Ca2Ti3O8 (C2/m), O vacancy, site 4i at 0.4 0 0.55, in the growth that favours it most by r2SCAN with HSE06 band edges (remark: further charges may be stable) -> defect formation energy of the +2 charge state for E_F at the valence band edge -5.84 eV